1. Ca2Zn3Ga (Cm): r²SCAN superconducting temperature at other mu star (0.10) 0.18 K, superconducting temperature at other mu star (0.16) 0.00 K
2. NiZnSb (F-43m): r²SCAN rms displacement along one axis at 298 K (Ni) 0.087 Å, rms displacement along one axis at 298 K (Zn) 0.096 Å, rms displacement along one axis at 298 K (Sb) 0.078 Å
3. Cd5TeS4 (I-4m2), at 300 K: r2SCAN+rVV10 lattice thermal conductivity 3.5 W/(m K), isotopically pure lattice thermal conductivity 3.6 W/(m K), lattice thermal conductivity in 100 nm grains 2.3 W/(m K), lattice thermal diffusivity 2.4 mm²/s, isochoric heat capacity 1.45 MJ/(m³ K), heat capacity weighted anharmonic linewidth percent of frequency 1.5
4. YNbRh₂Bi₂ (Pmn2₁): r²SCAN rms displacement at 298 K (Rh, a) 0.073 Å, rms displacement at 298 K (Rh, b) 0.074 Å, rms displacement at 298 K (Rh, c) 0.073 Å, rms displacement at 298 K (Bi, a) 0.072 Å, rms displacement at 298 K (Bi, b) 0.074 Å, rms displacement at 298 K (Bi, c) 0.071 Å